When NdPS (space group Pnma) is calculated with r2SCAN shifted to the HSE06 gap (remark: 4f levels left out), the theoretical absorption onset energy minus bandgap is 0.69 eV, the direct optical absorption onset E_onset at 10 μm⁻¹ is 2.88 eV, the α at 589 nm (direct transitions only) is 6.2 per μm and the ideal solar cell efficiency for a 0.5 μm thick absorber with direct absorption only is 13.9 %.

When MgV₄O₁₀ (space group P1̄) is calculated with r2SCAN+U shifted to the HSE06 gap, the theoretical absorption onset energy minus bandgap is 0.22 eV, the direct optical absorption onset E_onset at 10 μm⁻¹ is 3.25 eV, the α at 589 nm (direct transitions only) is 0.00 per μm and the ideal solar cell efficiency for a 0.5 μm thick absorber with direct absorption only is 6.5 %.

When KBiPo₂ (space group R3̄m) is calculated with r2SCAN+rVV10 shifted to the HSE06 gap, the theoretical absorption onset energy minus bandgap is 0.14 eV, the direct optical absorption onset E_onset at 10 μm⁻¹ is 1.53 eV, the α at 589 nm (direct transitions only) is 32 per μm and the ideal solar cell efficiency for a 0.5 μm thick absorber with direct absorption only is 26.0 %.

When CeRuS3 (space group Pnma) is calculated with r2SCAN shifted to the HSE06 gap, the theoretical absorption onset energy minus bandgap is 0.11 eV, the direct optical absorption onset E_onset at 10 μm⁻¹ is 1.25 eV, the α at 589 nm (direct transitions only) is 45 per μm and the ideal solar cell efficiency for a 0.5 μm thick absorber with direct absorption only is 29.1 %.

When InAtBr2 (space group C2/m) is calculated with r2SCAN+rVV10 shifted to the HSE06 gap, the theoretical absorption onset energy minus bandgap is 0.39 eV, the direct optical absorption onset E_onset at 10 μm⁻¹ is 3.17 eV, the α at 589 nm (direct transitions only) is 0.00 per μm and the ideal solar cell efficiency for a 0.5 μm thick absorber with direct absorption only is 7.7 %.

We ran r2SCAN shifted to the HSE06 gap on InCr3Se3 (space group P63/m) and found that its theoretical absorption onset energy minus bandgap is 0.04 eV, its direct optical absorption onset E_onset at 10 μm⁻¹ is 1.72 eV, its α at 589 nm (direct transitions only) is 21 per μm and its ideal solar cell efficiency for a 0.5 μm thick absorber with direct absorption only is 31.7 %.

When Am(CN₂)Cl (space group P2₁/m) is calculated with r2SCAN shifted to the HSE06 gap, the theoretical absorption onset energy minus bandgap is 0.10 eV, the direct optical absorption onset E_onset at 10 μm⁻¹ is 2.34 eV, the α at 589 nm (direct transitions only) is 0.00 per μm and the ideal solar cell efficiency for a 0.5 μm thick absorber with direct absorption only is 17.2 %.

When K₃FeO₂ (space group P4₁2₁2) is calculated with r2SCAN shifted to the HSE06 gap, the theoretical absorption onset energy minus bandgap is 0.03 eV, the direct optical absorption onset E_onset at 10 μm⁻¹ is 2.73 eV, the α at 589 nm (direct transitions only) is 0.00 per μm and the ideal solar cell efficiency for a 0.5 μm thick absorber with direct absorption only is 9.4 %.

When HgNpGeI₆ (space group P312) is calculated with r2SCAN+rVV10 shifted to the HSE06 gap, the theoretical absorption onset energy minus bandgap is 0.04 eV, the direct optical absorption onset E_onset at 10 μm⁻¹ is 1.02 eV, the α at 589 nm (direct transitions only) is 2.7 per μm and the ideal solar cell efficiency for a 0.5 μm thick absorber with direct absorption only is 19.5 %.

When perovskite CaHfS₃ is calculated with r2SCAN shifted to the HSE06 gap, the theoretical absorption onset energy minus bandgap is 0.15 eV, the direct optical absorption onset E_onset at 10 μm⁻¹ is 2.73 eV, the α at 589 nm (direct transitions only) is 0.00 per μm and the ideal solar cell efficiency for a 0.5 μm thick absorber with direct absorption only is 12.6 %.

We ran r2SCAN+U shifted to the HSE06 gap on Sr₂InMoO₆ (space group I4/mmm) and found that its theoretical absorption onset energy minus bandgap is 1.65 eV, its direct optical absorption onset E_onset at 10 μm⁻¹ is 3.36 eV, its α at 589 nm (direct transitions only) is 0.62 per μm and its ideal solar cell efficiency for a 0.5 μm thick absorber with direct absorption only is 4.8 %.

We ran r2SCAN+rVV10 shifted to the HSE06 gap on Rb₂LiVSe₄ (space group Fddd) and found that its theoretical absorption onset energy minus bandgap is 0.13 eV, its direct optical absorption onset E_onset at 10 μm⁻¹ is 2.71 eV, its α at 589 nm (direct transitions only) is 0.34 per μm and its ideal solar cell efficiency for a 0.5 μm thick absorber with direct absorption only is 18.6 %.